Simulation summary

Calculations on Ca₂Pb₂Te₃S (space group I4/mmm) with MS0 (remark: doubtful: the cell and its end members may not have kept one structure) yield an energy of mixing from CaPbTe2 and CaPbS2 in the P4/mmm structure of 41.90 meV/atom.